crystal	space group	case	theory	E_vac − E_CBM [eV]
Ga3BN3P(11-20)	P3m1	7.9 Å thick film	vdW-DF2	4.57